Computed values

According to r²SCAN+rVV10, Mg2LaTaO6 (space group R-3) has a calculated direct band gap of 4.803 eV.
At the PBEsol level, tetragonal AlTlMgTe4 (space group I-4) shows a calculated direct band gap of 0.523 eV.
At the MS2 level, cubic BaSiO3 (barium metasilicate) (space group Pm-3m) (on the lattice of SrSiO3) shows a calculated direct band gap of 3.132 eV.
According to HSE06, Pb3Zn2S5 (space group I4/mmm) has a calculated direct band gap of 1.204 eV and a reciprocal of the direction-averaged inverse hole effective mass of 0.354 m_e.
According to HISS, trigonal InAl3Ba2O8 (space group P3) (on the lattice of Ba2Al3GaO8) has a calculated direct band gap of 5.581 eV.
At the HSE12s level, hexagonal GaBN2 (space group P-6m2) shows a calculated direct band gap of 3.241 eV.
At the HISS level, triclinic C8H26Al2N4 (space group P-1) shows a calculated direct band gap of 5.745 eV.
According to PBE0-1/3+SOC, orthorhombic C2HI5 (space group Pnma) (at 1.5 GPa) has a calculated direct band gap of 3.326 eV.
At the r2SCAN level, InAl5As3P3 (space group P3m1) (-1.5% uniaxial strain along [11-20]) shows a calculated direct band gap of 1.665 eV.
At the HSE06 level, hexagonal HfCuLa3Se7 (space group P63) shows a calculated direct band gap of 2.779 eV.
According to HSE06+D3(BJ), monoclinic C4H6 (space group C2/m) has a calculated direct band gap of 6.319 eV.
According to HSE06, orthorhombic AlGa2PAs2 (space group Imm2) has a calculated direct band gap of 2.222 eV.